DFT results

Q: What does transition-state theory on r²SCAN+rVV10 give for the reaction [C4H9S]* + Hf(OtBu)4 → OtBu* + [C4H9S]Hf(OtBu)3 (Hf(OtBu)4 = tetrakis(tert-butoxo)hafnium) at a full inhibitor layer of butanethiol (bound by BuSH → C4H9S* + ½ H2; 6.1 per nm²), less one molecule per cell, on bare W(110) surface (in-plane cell area 1.48 nm², pressure of the gas 10 Pa) (remark: not checked against measurements; from a constrained structure, not a true saddle; the final products' energy is unknown; the reference layer relaxed to a lower form; with estimated vibrations)?
A: The base-10 logarithm of the per-site net rate in s⁻¹ at 150 °C, assuming no competing reactions is -98.8, the base-10 logarithm of the per-site net rate in s⁻¹ at 250 °C, assuming no competing reactions is -81.3 and the base-10 logarithm of the per-site net rate in s⁻¹ at 350 °C, assuming no competing reactions is -69.4.

Q: What does transition-state theory on r²SCAN+rVV10 give for the reaction C5H9O2* + H2 → tBuCOOH + H* at a full inhibitor layer of pivalic acid (bound by tBuCOOH → C5H9O2* + ½ H2; 3.8 per nm²) on bare Ru(0001) (1.57 nm² cell, gas at 10 Pa) (remark: this method missed its lab check on layers' densities and losses; a bond of the adsorbed molecule is much longer than in the gas; the loss may only thin the layer)?
A: The base-10 logarithm of the per-site net rate in s⁻¹ at 150 °C, assuming no competing reactions is -2.2, the base-10 logarithm of the per-site net rate in s⁻¹ at 250 °C, assuming no competing reactions is -0.1, the base-10 logarithm of the per-site net rate in s⁻¹ at 350 °C, assuming no competing reactions is 1.3 and the base-10 logarithm of the per-site net rate in s⁻¹ at 450 °C, assuming no competing reactions is 2.0.

Task: estimate the transition-state theory on rev-vdW-DF2//r²SCAN+rVV10 result for methoxo(methyl)bis(methylcyclopentadienyl)hafnium adsorbed on a full inhibitor layer of ethanol (bound by EtOH + OH* → C2H5O* + H2O; 5.9 per nm²), less one molecule per cell, on amorphous HfO2 with 6.7×10¹⁴ OH/cm² (A = 1.19 nm² per cell) (remark: not checked against measurements; one patch of a glass that a learned potential made; with estimated vibrations).
Answer: Arrhenius activation energy of molecular desorption at 250 °C 0.70 eV, decadic logarithm of the molecular desorption rate constant in s⁻¹ at 150 °C 10.4, decadic logarithm of the molecular desorption rate constant in s⁻¹ at 250 °C 12.0 and decadic logarithm of the molecular desorption rate constant in s⁻¹ at 350 °C 13.1

Task: estimate the transition-state theory on rev-vdW-DF2//r²SCAN+rVV10 result for the reaction C4H9S* → C4H9* + S* at a full inhibitor layer of butanethiol (bound by BuSH → C4H9S* + ½ H2; 5.6 per nm²) on bare Cu(110) surface (A = 1.08 nm² per cell) (remark: r2SCAN+rVV10 missed its lab check on layers' densities and losses; a surface atom is also pulled from its site; other bonds change too; the products may lie far above their lowest places; with estimated vibrations).
Answer: log10 of the rate constant of the reverse reaction in s⁻¹ at 250 °C 5.2

Task: estimate the transition-state theory on rev-vdW-DF2//r²SCAN+rVV10 result for the reaction C2H5O* → C2H4O + H* at a full inhibitor layer of ethanol (bound by EtOH → C2H5O* + ½ H2; 6.7 per nm²) on clean TiN(100) surface (A = 1.78 nm² per cell) (remark: r2SCAN+rVV10 missed its lab check on layers' densities and losses; a structure isn't fully relaxed; an approximate top, which may be no true saddle; other bonds change too; the reference surface relaxed to a lower form; the saddle may be that of another motion; with estimated vibrations).
Answer: base-10 logarithm of the per-site net rate in s⁻¹ at 150 °C, assuming no competing reactions -17.9, base-10 logarithm of the per-site net rate in s⁻¹ at 250 °C, assuming no competing reactions -11.9, base-10 logarithm of the per-site net rate in s⁻¹ at 350 °C, assuming no competing reactions -7.8 and base-10 logarithm of the per-site net rate in s⁻¹ at 450 °C, assuming no competing reactions -4.9

Task: estimate the transition-state theory on ωB97M-V//r²SCAN+rVV10 result for the reaction O-H* + NiCp2 → O-Ni(C5H5)* + CpH (NiCp2 = bis(cyclopentadienyl)nickel) on SiOCH, modeled as methylated amorphous SiO2 with 2.8 Si-CH3 and 1.4 OH per nm² (in-plane cell area 1.45 nm², pressure of the gas 10 Pa) (remark: not checked against measurements; one patch of a glass that a learned potential made; the slab may have a lower form).
Answer: E_a,des of the gaseous product at 250 °C (Arrhenius) 0.51 eV and common logarithm of k_des in s⁻¹ for the volatile product at 250 °C 11.9